Simulation summary

Compound  Space group  Theory  TDDFT ⟨E_abs⟩ of the F center [eV]  Position of the lowest-energy component of the F-center band from time-dependent DFT [eV]  F-centre absorption band splitting by time-dependent density functional theory [eV]
tetragonal Cs₂MgF₄  I4/mmm, #139  TDDFT on the F centre (PBE0, in an embedded cluster)  2.99  2.929  0.09
trigonal K₃BrCl₂  P3̄m1, #164  TDDFT on the F centre (PBE0, in an embedded cluster)  2.39  2.24  0.23
rocksalt calcium oxide  Fm3̄m, #225  TDDFT on the F centre (PBE0, in an embedded cluster)  3.79  3.79  0.00
Sr4CaO5  I4/m  TDDFT on the F centre (PBE0, in an embedded cluster)  3.32  2.96  0.54